formula & symmetry & theory & DOS within ~0.4 eV of E$_{F}$ [states/eV per atom] \\
\hline
LiScSn & F$\bar{4}$3m, No. 216 & DFT (PBE) & 0.230 \\